Simulation summary

compound; symmetry; system; theory; remark; result
wurtzite gallium mononitride; -; N_i–In_Ga complex, spin state with total moment 1 μB for defect charge +2 and 2 μB for defect charge +1; DFT-r2SCAN; "the pair isn't bound at some charges; one charge would lose its carrier to a band"; "configuration-coordinate difference ΔQ between the q = +2 and q = +1 equilibrium geometries 1.99 amu^½ Å; peak atomic displacement for the +2/+1 charge-state pair 0.14 Å"
Si2N2O (disilicon dinitride oxide); Cmc21, #36; F_O, spin magnetic moments of 1 and 0 μB in charge states 0 and -1, respectively, metastable in charge state 0; HISS; "one charge is never the lowest (negative U); it has rearranged away from the named sites"; "configuration-coordinate difference ΔQ between the q = 0 and q = -1 equilibrium geometries 6.99 amu^½ Å; peak atomic displacement for the 0/-1 charge-state pair 0.93 Å"
interstitial H near the monoclinic ZrO2(001)/amorphous SiO2 interface; -; distance to interface 1 = 0.1 Å, in a-SiO2, CN(O) = 1 at q = +1, CN(Si) = 1 and CN(Zr) = 1 at q = -1; DFT-HSE06; "one site in one model; this method missed its lab check; includes rebonding"; configuration-coordinate difference ΔQ between the +1 and -1 charge states 6.2 amu^½ Å
3C-gallium monophosphide; -; Si_P, spin state with total moment 1 μB for defect charge 0 and 0 μB for defect charge -1; HISS; -; "configuration-coordinate difference ΔQ between the q = 0 and q = -1 equilibrium geometries 1.71 amu^½ Å; peak atomic displacement for the 0/-1 charge-state pair 0.12 Å"